{"formula": "BaLaAu₄", "sg": "P6/mmm, #191", "case": "(112̄0) surface plane, t_film = 9.5 Å", "xc": "PBEsol", "work function φ [eV]": 3.5}